{"compound": "Si(OEt)4 adsorbed on bare Pt(111)", "system": "not dissociated, surface concentration 0.94E14 cm-2", "method": "r2SCAN+rVV10", "shortest bond from adsorbate O to surface Pt [Å]": 2.56, "largest change in C-O bond length on adsorption [Å]": 0.017}